DFT results

DFT-HSE06 gives At1 Cl5 K6 (C2/m) a computed least direct gap of 5.14 eV, a computed band gap with spin-orbit coupling of 4.44 eV and a computed least direct gap with spin-orbit coupling of 4.44 eV.
r2SCAN+rVV10 gives C14H38N8NiO12 (P-1) a computed least direct gap of 1.43 eV.
DFT-HSE06 gives Ac1 F6 H3 (R3m) a computed least direct gap of 9.48 eV, a computed band gap with spin-orbit coupling of 9.49 eV and a computed least direct gap with spin-orbit coupling of 9.49 eV.
r2SCAN+rVV10 predicts that At1 Fe1 O2 Sb1 (P2_1/m) has a computed least direct gap of 0.20 eV and a computed band gap with spin-orbit coupling of 0.17 eV.
DFT-HSE06 predicts that Np1 Rb3 Se6 U2 (C2/m) has a computed least direct gap of 1.20 eV.
DFT-HSE06 gives As2 Cu5 O10 (P-1) a computed least direct gap of 3.29 eV.
DFT-HSE06 predicts that KPuSn2Cl8 (P-1) has a computed least direct gap of 3.35 eV.
DFT-HSE06 predicts that Na2ZnSi2O6 (Fdd2) has a computed least direct gap of 5.92 eV and a computed band gap with spin-orbit coupling of 5.88 eV.